Computed values

CH3CCH adsorbed at the Si-terminated (011) face of MnP-structured RhSi, with axes b < a < c by rev-vdW-DF2 (remark: this method missed its lab check) -> adsorption energy, with more negative values meaning stronger binding -2.09 eV, E_f (vs. CH4(g), H2(g)) 2.75 eV
elementary step SiH2OC(CF3)(CHC(CF3)(O))* → SiH2* + hfac* over Rh(111), hfac: hexafluoroacetylacetonate by harmonic transition-state theory on optB88-vdW//rev-vdW-DF2 (remark: the same calculation in rev-vdW-DF2 missed its lab check on barriers; a bond is so stretched that an adsorbate may be little more than its pieces; only an estimate, as no saddle converged; a reactant or product has no intact minimum) -> log10 of the reverse rate constant in s⁻¹ at 300 °C, per site at unit coverages 3.4
SnF4 in its bulk form (I4/mmm), etch reaction SnF4(s) + CH3OH(g) → SnF3(OCH3)(g) + HF(g) by rev-vdW-DF2//r²SCAN+rVV10 (remark: only r2SCAN+rVV10 has a lab check's verdict) -> net reaction energy per atom removed 1.65 eV
fcc Ir(111)/bcc Mo(110)/fcc Ir(111) trilayer with a spacer 2 atomic planes thick, layers given from bottom to top, coincidence supercell of 15:14:15 surface cells, strain ≤ 1.4%, close-packed directions rotated by 11° then 11° from one crystal to the next, both leads in the same orientation by r²SCAN (remark: an idealized interface; a layer is distorted or partly rebuilt; a lower structure may exist) -> interfacial separation between Mo and the overlying Ir 2.17 angstrom, minimum interatomic distance d(Mo–Ir) from the Mo to the upper Ir 2.63 angstrom
a 4-atom Fe cluster on W(110), lowest form found, unreacted with the surface by RPBE (remark: the same calculation in r2SCAN+rVV10 missed its lab check) -> cluster binding energy per atom vs. separated adatoms on the surface (positive = bound) 0.16 eV, dissociation energy for loss of one atom as an isolated adatom 0.34 eV, energy per atom relative to the bulk metal 0.07 eV, mean adsorption energy per atom relative to free atoms (positive = exothermic) 4.20 eV, fragmentation energy into adsorbed clusters of 2 and 2 atoms 0.38 eV
p(2×2)-O/Ir(111) (0.25 ML, fcc hollow), Sn atom (bonded to 4 N, and to O and Ir of the surface) of intact adsorbed Sn(NMe2)4, adsorbate coverage of 0.98 per nm² by r²SCAN ΔSCF on r²SCAN+rVV10 geometries (remark: its lab check passed, but had no case like this; partly dissociated, with a bond stretched by over 18%; its calibration, in a metal, may not carry over) -> Sn 3d5/2 core-electron binding energy (CEBE) from EF on a scale anchored to one measured line 485.33 eV
gaseous La(OH)2⁻, singlet, anion of: dihydroxolanthanum by ωB97X-D3(BJ) -> ZPE 0.629 eV, lowest normal-mode frequency (harmonic) 101 cm⁻¹, highest harmonic vibrational frequency 3999 cm⁻¹
amorphous Ta2O5 with 4.7 OH per nm², reaction Mo(C6H6)2 → Mo(C6H6)* + C6H6, 1.27 nm² cell by r²SCAN+rVV10 (remark: a structure isn't fully relaxed; one patch of a glass that a learned potential made; the slab has a lower form) -> Mo–O bond length of the newly formed bond in the product 2.09 angstrom
CoSi (110) surface (No. 198), outer planes as cut: Si/CoSi/Co/Co at depths of 0.0/0.6/1.2/1.5 Å by rev-vdW-DF2 (remark: not checked against measurements) -> vacuum work function 5.14 eV [experimental value: CoSi (P213): work function = 4.87 eV (polycrystal)]
LuNi4B (No. 191) by r²SCAN (remark: not checked against measurements) -> total Fermi surface area, summed over both spins 20.6 Å⁻², average Fermi velocity 4.41 ×10⁵ m/s, density of states at the Fermi level 0.372 states/(eV atom)
calcium-doped ZrO2 in the polar Pca2_1 phase, Ca on 3.12% of cation sites with compensating V_O on 1.56% of O sites, (111) layer under equibiaxial strain of 0%, one Zr31CaO63 special quasi-random cell, domain-wall-free switching with interchange of spacer and polar sublayers by HSE06 on r²SCAN+rVV10 geometries -> calculated energy band gap (at the transition state) 5.28 eV
In-Ga-Zn oxide (amorphous, 3:2:1 metal atomic ratio), O atom (bonded to 4 In; 3.01 Å from the defect) at an O vacancy (charge 0; the missing O was bonded to 2 In and 1 Zn; nearest metals In at 1.6 Å, In at 2.3 Å, Ga at 2.8 Å, Zn at 2.9 Å and Ga at 3.4 Å) by r²SCAN (remark: such values missed their lab check; a learned potential made the glass) -> C_Q (e²qQ/h) of ¹⁷O 3.75 MHz, quadrupolar asymmetry 0.49
bare Ge(100) slab with buckled Ge–Ge dimers in p(2×2) periodicity, methylsilane adsorbed, 1.28 nm² of surface per supercell by r²SCAN+rVV10 -> change in the cell's dipole moment on adsorption (positive if its positive end points outward) 0.30 e Å, ZPE correction to the adsorption energy 0.01 eV, harmonic adsorption entropy at 250 °C and 1 bar -137 J/(mol K)
LuNiGa (No. 62), at the r2SCAN equilibrium geometry, lattice constants ordered b < a < c by HSE -> ballistic-limit conductance per cross-sectional area, current crossing the (001) plane 0.353 ×10¹⁵ S/m², ballistic-limit conductance per cross-sectional area, current crossing the (100) plane 0.500 ×10¹⁵ S/m², ballistic-limit conductance per cross-sectional area, current crossing the (010) plane 0.572 ×10¹⁵ S/m², ballistic-limit conductance per cross-sectional area, current crossing the (110) plane 0.570 ×10¹⁵ S/m², ballistic-limit conductance per cross-sectional area, current crossing the (101) plane 0.468 ×10¹⁵ S/m², ballistic-limit conductance per cross-sectional area, current crossing the (011) plane 0.528 ×10¹⁵ S/m²
gas-phase reaction MoOBr3 → MoBr3 + O by r²SCAN-D4//PBE0-D3(BJ) (remark: not checked against measurements) -> ΔrH(298 K) 617.3 kJ/mol
wurtzite Al0.83Sc0.17N with oxygen substituted on 6.25% of anion sites and a compensating cation-vacancy concentration of 2.08% of cation sites, no applied stress, one SQS realization with cell contents Al39Sc8N45O3 by HSE (remark: the same calculation in r2SCAN+rVV10 missed its lab check) -> thickness coupling coefficient kt² 15.5 %